Crystal, Symmetry, Case, Functional, Minimum N-Mo distance [Å], N offset from the nearest ideal Mo position [Å]
Mo, Im3̄m, "point defect Nᵢ, most stable site, N next to 6 Mo", DFT-r2SCAN, 1.94, 1.58